{"formula": "free pair of neutral helium and silicon atoms", "case": "for the lowest state found, signed by the polarity of the silicon end", "xc": "scalar-relativistic r²SCAN", "μ(R = 0.05 Å) [D]": -0.38, "μ(R = 0.07 Å) [D]": -0.69, "μ(R = 0.1 Å) [D]": -1.11, "μ(R = 0.125 Å) [D]": -1.34, "μ(R = 0.15 Å) [D]": -1.47, "μ(R = 0.2 Å) [D]": -1.50}
{"formula": "gaseous Al(SH)3", "case": "name: tris(sulfanyl)aluminium", "xc": "ωB97M-V without VV10//ωB97X-D3(BJ)", "permanent electric dipole moment [D]": 0.05}
{"formula": "gaseous RhH(hfac)(NH2)(CO)", "case": "hfac: hexafluoroacetylacetonate", "xc": "ωB97X-D3(BJ)", "magnitude of the dipole moment [D]": 1.84}
{"formula": "free pair of neutral niobium and cesium atoms", "case": "for the lowest state found, signed by the polarity of the cesium end", "xc": "scalar-relativistic r²SCAN", "μ(R = 2.4 Å) [D]": 5.78, "μ(R = 2.6 Å) [D]": 5.80, "μ(R = 2.8 Å) [D]": 5.99}
{"formula": "gaseous CHF2CHF", "case": "name: 1,2,2-trifluoroethyl radical", "xc": "ωB97M-V without VV10//ωB97X-D3(BJ)", "permanent electric dipole moment [D]": 1.08}
{"formula": "gaseous Al(MeCp)", "xc": "PBE0-D3(BJ)", "dipole moment (magnitude) [D]": 1.36, "HOMO energy [eV]": -5.90, "calculated HOMO–LUMO energy gap [eV]": 5.59, "zero-point energy [kJ/mol]": 293.2, "S° at 298 K [J/(mol K)]": 337}
{"formula": "free pair of neutral boron and fluorine atoms", "case": "for the lowest state found, signed by the polarity of the fluorine end", "xc": "scalar-relativistic r²SCAN", "μ(R = 0.25 Å) [D]": -1.35, "μ(R = 0.3 Å) [D]": -1.63, "μ(R = 0.35 Å) [D]": -1.87, "μ(R = 0.4 Å) [D]": -3.27, "μ(R = 0.45 Å) [D]": 1.45, "μ(R = 0.5 Å) [D]": 2.79}
{"formula": "gaseous Pd(PF3)2", "case": "name: bis(trifluorophosphine)palladium", "xc": "ωB97M-V without VV10//ωB97X-D3(BJ)", "permanent electric dipole moment [D]": 1.25}
{"formula": "free pair of neutral arsenic and barium atoms", "case": "for the lowest state found, signed by the polarity of the barium end", "xc": "scalar-relativistic r²SCAN", "μ(R = 2.2 Å) [D]": 6.80, "μ(R = 2.4 Å) [D]": 8.50}
{"formula": "gaseous CuMe", "xc": "PBE0-D3(BJ)", "permanent electric dipole moment [D]": 1.86, "HOMO level [eV]": -6.29, "calculated HOMO-LUMO energy gap [eV]": 4.52, "ZPE [kJ/mol]": 91.1, "standard molar entropy S°_m(298 K) [J/(mol K)]": 245, "harmonic vibrational frequency of the most intense IR band [cm⁻¹]": 673}
{"formula": "gaseous SiMe2(OEt)2", "case": "name: diethoxydimethylsilane", "xc": "ωB97M-V without VV10//ωB97X-D3(BJ)", "permanent electric dipole moment [D]": 0.41}
{"formula": "gaseous MoCpMe(CO)3", "xc": "PBE0-D3(BJ)", "permanent electric dipole moment [D]": 3.94, "HOMO level [eV]": -6.41, "calculated HOMO-LUMO energy gap [eV]": 5.11, "ZPE [kJ/mol]": 386.9, "standard molar entropy S°_m(298 K) [J/(mol K)]": 474, "harmonic vibrational frequency of the most intense IR band [cm⁻¹]": 2047}
{"formula": "gaseous GeH2(OMe2)", "case": "name: (dimethyl ether)dihydridogermanium", "xc": "ωB97M-V without VV10//ωB97X-D3(BJ)", "permanent electric dipole moment [D]": 3.91}
{"formula": "gaseous NHF", "case": "name: fluorohydridonitrogen", "xc": "ωB97M-V without VV10//ωB97X-D3(BJ)", "permanent electric dipole moment [D]": 1.67}
{"formula": "gaseous MoO2Cl2(SMe2)", "case": "name: dichloro(dimethyl sulfide)dioxomolybdenum", "xc": "ωB97M-V without VV10//ωB97X-D3(BJ)", "permanent electric dipole moment [D]": 5.80}
{"formula": "gaseous AsPhCl2", "case": "name: dichloro(phenyl)arsine", "xc": "ωB97M-V without VV10//ωB97X-D3(BJ)", "permanent electric dipole moment [D]": 3.12}